First-principles data

monoclinic Mn4Co3O14 (Cc, no. 9) was studied in r2SCAN+U+rVV10 (remark: the magnetic order is undecided), where its largest atomic moment equals 2.66 μB, its magnetisation equals 0.68 T and its lead of parallel spins over the best other order equals 0.0 meV per magnetic atom.

monoclinic V9S11 (C2/m, no. 12) was studied in DFT (r2SCAN) (remark: the magnetic order is undecided), where its largest atomic moment equals 2.09 μB and its magnetisation equals 0.00 T.